Relaxed structures from a DFT study of N on As's site at the Ga core of the perfect 60° dislocation in GaAs (F-43m)

They can include metastable forms and reference structures, such as a clean host or a free molecule. Learned potentials proposed many of the starting structures, and made any amorphous part.

The defect in the dipole's cell (As287Ga288N, charge +2), relaxed in r2SCAN:
576
Lattice="18.9511 -19.7375 -0.8986 22.6495 19.7375 0.508 0 0 16.0337" pbc="T T T"
As 23.01 -3.71 0.023
Ga 18.34 -2.876 -0.003
Ga 25.313 -2.878 0.027
Ga 23.19 -6.171 0.148
As 16.098 -3.751 0.083
As 20.641 -16.858 0.211
Ga 23.022 -16.019 0.207
As 23.191 -13.551 0.239
As 25.614 -10.26 0.236
Ga 20.931 -9.45 0.224
As 20.88 -6.989 0.164
As 27.975 -6.895 0.221
Ga 16.271 -6.194 0.222
As 30.352 -3.407 0.227
Ga 16.102 -16.041 0.261
As 16.269 -13.587 0.326
Ga 25.556 -12.753 0.254
Ga 18.575 -12.743 0.264
As 18.625 -10.285 0.268
Ga 27.96 -9.418 0.278
Ga 30.313 -5.954 0.299
Ga 14.068 -9.488 0.384
As 14.014 -7.064 0.388
Ga 11.647 -3.017 0.407
As 11.139 -0.643 0.384
As 11.784 -10.301 0.511
Ga 32.862 -2.747 0.529
Ga 9.478 -6.374 0.618
As 7.166 -7.062 0.722
As 9.474 -3.991 0.749
As 40.425 -0.434 0.665
As 33.479 -0.324 0.734
Ga 35.888 0.436 0.693
As 36.438 2.859 0.832
Ga 5.176 -2.854 0.879
Ga 1.195 0.442 1.048
Ga 32.117 3.944 1.001
Ga 34.436 7.029 0.957
As 5.71 -0.437 1.075
Ga 8.133 0.338 1.07
As 8.82 2.75 1.141
As 29.888 3.074 1.131
As 32.125 6.335 1.055
Ga 27.572 7.042 1.218
As 27.528 9.468 1.247
Ga 29.818 10.265 1.156
Ga 11.354 3.46 1.269
Ga 25.495 3.658 1.337
As 11.314 6.011 1.255
As 25.334 6.127 1.318
Ga 13.649 6.935 1.331
As 13.656 9.457 1.284
Ga 22.976 10.279 1.345
Ga 25.336 13.587 1.338
As 18.404 6.155 1.407
Ga 20.71 6.983 1.397
As 20.67 9.445 1.375
Ga 16.001 10.279 1.353
As 23.032 12.737 1.379
As 16.065 12.766 1.363
Ga 18.424 13.56 1.4
As 25.51 16.041 1.423
As 14.449 -0.535 1.549
As 16.251 2.839 1.465
As 23.23 2.849 1.485
Ga 18.555 3.689 1.49
As 18.622 16.024 1.463
Ga 20.994 16.865 1.466
As 21.409 -0.435 1.737
Ga 16.681 0.392 1.671
Ga 23.688 0.416 1.702
As 28.285 -0.395 1.811
As 19.52 -3.709 2.025
Ga 21.802 -2.878 1.994
As 26.622 -3.654 2.074
Ga 14.933 -2.92 2.068
Ga 30.266 0.882 2.105
Ga 19.526 -16.023 2.219
Ga 22.039 -12.731 2.242
As 22.095 -10.265 2.232
Ga 24.428 -9.448 2.231
As 17.426 -7.01 2.228
As 24.395 -6.973 2.169
Ga 19.707 -6.167 2.16
Ga 26.723 -6.128 2.2
Ga 28.988 -2.772 2.177
As 17.188 -16.885 2.255
As 19.707 -13.564 2.263
Ga 15.18 -12.732 2.344
As 29.12 -10.306 2.301
Ga 17.487 -9.459 2.276
As 31.481 -6.877 2.329
As 15.202 -10.297 2.375
Ga 12.876 -6.266 2.408
As 12.749 -3.853 2.394
Ga 10.642 -9.527 2.536
Ga 33.859 -6.122 2.469
As 34.025 -3.641 2.525
As 10.618 -7.127 2.597
Ga 36.452 -2.866 2.577
Ga 6.08 -6.212 2.749
As 36.963 -0.433 2.685
Ga 39.343 0.417 2.675
Ga 8.466 -3.09 2.793
Ga 32.575 0.721 2.793
As 6.165 -3.78 2.858
Ga 35.454 3.785 2.858
As 35.539 6.207 2.943
As 2.271 -0.413 3.047
As 33.166 3.079 2.977
As 9.049 -0.723 3.096
Ga 4.649 0.44 3.076
As 5.201 2.868 3.109
Ga 7.651 3.629 3.139
Ga 28.764 3.889 3.148
Ga 30.999 7.105 3.081
As 30.968 9.507 3.143
As 7.759 6.121 3.165
As 28.72 6.297 3.218
Ga 10.139 6.902 3.239
As 12.665 2.712 3.312
Ga 24.177 6.979 3.324
As 24.121 9.437 3.33
Ga 12.489 10.331 3.271
Ga 26.4 10.293 3.265
As 26.432 12.732 3.323
Ga 13.149 0.244 3.431
As 26.601 2.894 3.4
Ga 14.985 3.645 3.424
As 14.875 6.131 3.359
As 21.888 6.155 3.4
Ga 17.203 6.971 3.397
As 17.178 9.448 3.365
Ga 19.507 10.266 3.377
As 19.574 12.733 3.4
Ga 21.902 13.568 3.389
Ga 24.436 16.89 3.44
As 19.773 2.858 3.513
Ga 22.052 3.699 3.473
As 22.101 16.027 3.461
As 17.915 -0.437 3.716
Ga 20.185 0.413 3.699
Ga 27.053 0.485 3.73
As 24.832 -0.438 3.781
As 23.022 -3.706 4.027
Ga 18.34 -2.873 4.005
Ga 25.335 -2.876 4.026
As 16.098 -3.747 4.092
As 20.638 -16.859 4.218
Ga 23.02 -16.022 4.215
As 23.188 -13.555 4.247
As 25.609 -10.27 4.245
Ga 20.932 -9.451 4.233
As 20.878 -6.988 4.174
As 27.963 -6.916 4.229
Ga 16.274 -6.19 4.23
Ga 23.188 -6.171 4.155
Ga 16.116 -16.039 4.273
As 16.275 -13.584 4.336
Ga 25.554 -12.76 4.264
Ga 18.579 -12.741 4.274
As 18.626 -10.284 4.277
Ga 27.957 -9.433 4.289
Ga 30.309 -5.994 4.31
As 30.349 -3.444 4.25
Ga 14.074 -9.482 4.393
As 14.017 -7.058 4.397
Ga 11.648 -3.013 4.417
As 11.139 -0.64 4.392
As 11.789 -10.291 4.52
Ga 32.885 -2.748 4.522
Ga 9.481 -6.368 4.628
As 7.168 -7.052 4.733
As 40.425 -0.435 4.672
Ga 35.914 0.437 4.704
As 9.475 -3.986 4.758
As 33.511 -0.326 4.751
As 36.455 2.864 4.845
Ga 5.176 -2.856 4.886
Ga 32.139 3.966 5.009
Ga 34.446 7.041 4.967
As 5.71 -0.438 5.083
Ga 8.134 0.337 5.078
Ga 1.194 0.441 5.056
As 8.819 2.75 5.149
As 29.902 3.105 5.144
As 32.133 6.353 5.066
Ga 27.567 7.072 5.235
Ga 29.82 10.277 5.168
Ga 11.355 3.46 5.277
As 11.313 6.011 5.264
As 25.314 6.19 5.342
Ga 13.649 6.933 5.342
As 13.657 9.453 5.296
As 27.527 9.492 5.259
Ga 22.976 10.281 5.337
Ga 25.338 13.584 5.343
Ga 25.443 3.747 5.381
As 18.404 6.156 5.412
Ga 20.711 6.984 5.398
As 20.671 9.446 5.378
Ga 16.003 10.272 5.364
As 23.032 12.739 5.38
As 16.069 12.759 5.375
Ga 18.427 13.557 5.409
As 25.511 16.039 5.43
As 16.251 2.842 5.47
As 23.209 2.862 5.501
Ga 18.555 3.69 5.49
As 18.627 16.021 5.474
Ga 20.998 16.863 5.476
As 14.452 -0.534 5.555
Ga 16.685 0.395 5.673
Ga 23.622 0.424 5.729
As 21.366 -0.438 5.758
As 28.282 -0.361 5.793
As 19.521 -3.711 6.032
Ga 21.803 -2.879 5.997
As 26.61 -3.654 6.086
Ga 14.935 -2.919 6.077
Ga 30.278 0.903 6.077
Ga 19.531 -16.023 6.23
As 22.095 -10.265 6.241
Ga 24.427 -9.449 6.239
As 17.425 -7.01 6.237
As 24.394 -6.973 6.177
Ga 19.706 -6.168 6.169
Ga 26.723 -6.135 6.208
Ga 28.957 -2.773 6.173
As 17.195 -16.884 6.268
As 19.709 -13.563 6.274
Ga 22.04 -12.731 6.252
As 29.12 -10.311 6.313
Ga 17.488 -9.459 6.286
As 31.479 -6.881 6.346
Ga 15.182 -12.731 6.353
As 15.203 -10.296 6.384
Ga 12.878 -6.263 6.417
As 12.75 -3.85 6.404
Ga 10.645 -9.521 6.546
Ga 33.859 -6.124 6.475
As 34.021 -3.642 6.532
As 10.62 -7.123 6.607
Ga 36.454 -2.867 6.585
As 36.976 -0.435 6.698
Ga 39.352 0.417 6.686
Ga 6.081 -6.208 6.761
Ga 8.467 -3.088 6.803
Ga 32.58 0.724 6.791
As 6.166 -3.777 6.869
Ga 35.461 3.787 6.866
As 33.171 3.082 6.983
As 35.541 6.209 6.952
As 9.05 -0.721 7.106
As 2.27 -0.414 7.056
Ga 4.648 0.439 7.085
As 5.2 2.867 7.117
Ga 7.65 3.627 7.148
Ga 31.003 7.115 7.093
Ga 28.764 3.911 7.158
As 7.759 6.118 7.175
As 28.721 6.315 7.226
Ga 10.139 6.898 7.249
As 30.97 9.516 7.153
As 12.667 2.713 7.321
Ga 24.148 7.035 7.332
As 24.11 9.476 7.34
Ga 12.489 10.327 7.284
Ga 26.401 10.303 7.281
As 26.433 12.74 7.335
Ga 13.152 0.246 7.438
As 26.59 2.934 7.4
Ga 14.987 3.646 7.434
As 14.876 6.133 7.371
As 21.878 6.167 7.409
Ga 17.206 6.97 7.407
As 17.181 9.446 7.376
Ga 19.51 10.265 7.386
As 19.575 12.731 7.411
Ga 21.905 13.562 7.399
Ga 24.437 16.888 7.448
As 19.756 2.862 7.523
Ga 22.027 3.711 7.48
As 22.103 16.022 7.471
As 17.898 -0.441 7.73
Ga 20.158 0.417 7.716
Ga 27.037 0.522 7.707
As 24.825 -0.429 7.784
As 23.021 -3.702 8.036
Ga 18.342 -2.875 8.014
Ga 25.331 -2.868 8.042
As 16.1 -3.749 8.102
As 20.64 -16.859 8.229
Ga 23.021 -16.022 8.225
Ga 20.932 -9.45 8.243
As 20.879 -6.986 8.183
As 27.963 -6.91 8.239
Ga 16.274 -6.192 8.241
Ga 23.189 -6.168 8.165
Ga 16.115 -16.039 8.283
As 16.274 -13.584 8.347
As 23.189 -13.554 8.257
Ga 25.555 -12.758 8.273
Ga 18.579 -12.741 8.284
As 18.626 -10.283 8.287
As 25.61 -10.267 8.254
Ga 27.957 -9.43 8.298
Ga 30.304 -5.977 8.32
As 30.336 -3.416 8.257
Ga 14.073 -9.483 8.402
As 14.017 -7.059 8.406
Ga 11.649 -3.012 8.427
As 11.142 -0.639 8.4
As 11.789 -10.292 8.53
Ga 32.881 -2.746 8.528
Ga 9.482 -6.368 8.638
As 7.169 -7.052 8.743
As 40.427 -0.436 8.684
As 33.512 -0.328 8.747
Ga 35.916 0.438 8.711
As 9.476 -3.986 8.768
Ga 5.176 -2.854 8.897
As 36.454 2.863 8.855
Ga 32.141 3.966 9.015
Ga 34.445 7.04 8.975
As 5.71 -0.437 9.092
Ga 8.134 0.338 9.088
Ga 1.196 0.441 9.066
As 29.899 3.12 9.15
As 32.132 6.354 9.076
As 8.82 2.751 9.159
Ga 29.822 10.277 9.181
Ga 11.356 3.461 9.287
Ga 25.397 3.826 9.338
As 11.314 6.013 9.275
As 25.296 6.247 9.336
Ga 27.572 7.071 9.251
As 13.653 9.464 9.314
As 27.529 9.493 9.273
As 18.404 6.156 9.425
Ga 13.649 6.939 9.354
Ga 20.709 6.987 9.413
As 20.67 9.447 9.392
Ga 16.003 10.276 9.374
Ga 22.974 10.283 9.364
As 23.033 12.74 9.397
As 16.065 12.763 9.386
Ga 18.425 13.557 9.419
Ga 25.337 13.588 9.356
As 25.511 16.041 9.441
As 16.25 2.84 9.483
As 23.195 2.875 9.502
Ga 18.552 3.691 9.507
As 18.624 16.022 9.485
Ga 20.997 16.862 9.485
As 14.448 -0.536 9.566
Ga 16.679 0.393 9.689
Ga 23.601 0.439 9.723
As 21.355 -0.438 9.768
As 28.3 -0.35 9.787
As 19.525 -3.71 10.043
Ga 21.808 -2.879 10.011
As 26.614 -3.643 10.096
Ga 14.934 -2.922 10.086
Ga 30.281 0.94 10.117
Ga 19.529 -16.022 10.24
Ga 24.429 -9.443 10.248
As 17.426 -7.011 10.247
As 24.396 -6.965 10.187
Ga 19.708 -6.167 10.18
Ga 26.724 -6.125 10.217
Ga 28.965 -2.777 10.219
As 17.192 -16.885 10.279
As 19.709 -13.562 10.283
Ga 22.041 -12.729 10.261
As 22.098 -10.261 10.25
As 29.12 -10.3 10.324
Ga 17.487 -9.46 10.296
Ga 15.177 -12.734 10.363
As 15.201 -10.299 10.394
As 31.464 -6.836 10.374
Ga 12.875 -6.267 10.427
As 12.749 -3.854 10.413
Ga 33.854 -6.111 10.486
As 34.01 -3.631 10.546
Ga 10.643 -9.528 10.557
As 10.618 -7.128 10.617
Ga 36.447 -2.863 10.595
As 36.967 -0.432 10.71
Ga 39.346 0.417 10.696
Ga 6.08 -6.209 10.77
Ga 8.466 -3.088 10.812
Ga 32.59 0.712 10.788
As 6.166 -3.777 10.878
Ga 35.453 3.783 10.876
As 33.164 3.069 10.987
As 35.534 6.203 10.962
As 9.05 -0.721 11.115
As 2.271 -0.413 11.066
Ga 4.649 0.441 11.094
As 5.202 2.869 11.127
Ga 31.001 7.106 11.107
Ga 7.652 3.63 11.157
Ga 28.798 3.897 11.194
As 7.761 6.123 11.184
As 28.722 6.305 11.246
As 30.97 9.507 11.165
Ga 26.79 0.71 11.317
As 12.666 2.712 11.33
Ga 10.14 6.904 11.259
Ga 26.399 10.301 11.293
Ga 12.483 10.354 11.3
As 26.432 12.738 11.345
Ga 13.149 0.244 11.449
As 26.546 3.082 11.361
Ga 14.986 3.644 11.444
As 14.877 6.13 11.378
As 21.879 6.165 11.425
Ga 17.205 6.971 11.418
Ga 24.158 7.009 11.376
As 17.18 9.448 11.385
As 24.115 9.458 11.363
Ga 19.509 10.266 11.398
As 19.575 12.732 11.42
Ga 21.903 13.565 11.411
As 19.764 2.86 11.538
Ga 22.036 3.712 11.503
As 22.102 16.025 11.482
Ga 24.436 16.89 11.459
As 17.902 -0.442 11.742
Ga 20.165 0.416 11.739
As 24.792 -0.438 11.816
As 23.037 -3.687 12.049
Ga 18.337 -2.878 12.023
As 16.096 -3.756 12.109
Ga 25.361 -2.869 12.071
As 20.642 -16.857 12.238
Ga 23.023 -16.018 12.234
As 20.887 -6.98 12.193
As 27.968 -6.886 12.25
Ga 16.266 -6.201 12.249
Ga 23.198 -6.155 12.178
Ga 16.109 -16.039 12.294
As 23.192 -13.55 12.265
Ga 25.557 -12.751 12.282
Ga 18.579 -12.739 12.293
As 18.629 -10.281 12.296
As 25.614 -10.256 12.263
Ga 20.936 -9.444 12.252
Ga 27.961 -9.415 12.31
As 30.29 -3.299 12.349
As 16.273 -13.585 12.355
Ga 14.055 -9.504 12.411
As 14.008 -7.076 12.414
Ga 30.288 -5.906 12.358
Ga 11.648 -3.014 12.434
As 11.14 -0.641 12.41
As 11.769 -10.33 12.537
Ga 32.858 -2.722 12.536
Ga 9.479 -6.37 12.646
As 40.425 -0.435 12.693
Ga 35.902 0.439 12.724
As 7.167 -7.055 12.751
As 9.475 -3.988 12.776
As 33.498 -0.315 12.765
Ga 5.176 -2.854 12.905
As 36.446 2.861 12.865
Ga 32.04 3.848 13.017
Ga 34.404 6.992 12.985
As 5.709 -0.437 13.101
Ga 8.133 0.338 13.096
Ga 1.194 0.442 13.074
As 29.827 2.858 13.145
As 32.09 6.261 13.08
As 8.82 2.75 13.167
Ga 29.819 10.274 13.188
Ga 11.355 3.46 13.295
As 11.315 6.012 13.282
Ga 27.57 7.066 13.267
As 13.657 9.46 13.313
As 27.526 9.487 13.282
As 18.404 6.155 13.435
As 25.318 6.181 13.373
Ga 13.649 6.936 13.358
Ga 20.71 6.984 13.428
As 20.67 9.446 13.402
Ga 16.003 10.28 13.381
Ga 22.975 10.281 13.375
As 23.032 12.738 13.407
As 16.065 12.768 13.392
Ga 18.424 13.56 13.426
Ga 25.336 13.587 13.365
As 25.51 16.04 13.449
As 16.251 2.838 13.491
As 23.207 2.868 13.525
Ga 18.554 3.69 13.519
Ga 25.448 3.733 13.463
As 18.622 16.024 13.493
Ga 20.994 16.864 13.494
As 14.448 -0.538 13.575
Ga 16.68 0.391 13.698
As 21.375 -0.437 13.783
Ga 23.628 0.441 13.795
As 19.521 -3.712 14.049
Ga 21.803 -2.88 14.02
As 26.663 -3.55 14.12
Ga 14.932 -2.923 14.093
Ga 19.531 -16.019 14.247
As 24.427 -6.93 14.196
Ga 19.704 -6.17 14.186
Ga 26.764 -6.06 14.228
Ga 30.074 0.571 14.24
As 17.193 -16.884 14.285
As 19.714 -13.558 14.29
Ga 22.047 -12.719 14.268
As 29.121 -10.303 14.329
As 22.109 -10.248 14.258
Ga 17.48 -9.466 14.302
Ga 24.444 -9.418 14.256
As 17.422 -7.016 14.254
Ga 28.92 -2.393 14.297
N 28.547 -0.487 14.341
Ga 15.161 -12.748 14.368
As 15.193 -10.31 14.401
As 31.477 -6.861 14.358
Ga 12.873 -6.272 14.433
As 12.748 -3.858 14.42
Ga 33.856 -6.105 14.491
As 34.006 -3.623 14.549
Ga 10.636 -9.537 14.56
As 10.615 -7.136 14.622
Ga 36.44 -2.863 14.601
As 36.964 -0.432 14.718
Ga 39.344 0.418 14.704
Ga 6.079 -6.21 14.778
Ga 8.466 -3.089 14.819
Ga 32.473 0.66 14.792
As 6.165 -3.779 14.886
Ga 35.405 3.75 14.879
As 33.107 3.02 14.998
As 35.517 6.178 14.968
As 9.049 -0.722 15.122
As 2.271 -0.413 15.073
Ga 4.648 0.441 15.102
As 5.202 2.869 15.135
Ga 28.767 3.834 15.137
Ga 30.992 7.083 15.1
Ga 7.651 3.63 15.165
As 7.761 6.122 15.191
As 28.723 6.252 15.234
As 30.964 9.489 15.166
As 12.666 2.711 15.338
Ga 10.14 6.903 15.265
Ga 12.488 10.341 15.294
Ga 26.398 10.299 15.301
As 26.648 2.752 15.373
As 14.876 6.13 15.385
As 21.884 6.161 15.434
Ga 17.204 6.971 15.425
Ga 24.169 6.998 15.381
As 17.179 9.448 15.392
As 24.117 9.45 15.37
Ga 19.508 10.266 15.406
As 19.574 12.732 15.427
As 26.431 12.736 15.354
Ga 21.902 13.565 15.419
Ga 13.149 0.243 15.457
As 19.766 2.857 15.546
Ga 14.986 3.644 15.451
Ga 22.04 3.704 15.518
As 22.101 16.025 15.489
Ga 24.436 16.89 15.466
Ga 27.269 0.255 15.568
As 17.905 -0.441 15.749
Ga 20.17 0.411 15.745
As 24.926 -0.438 15.768
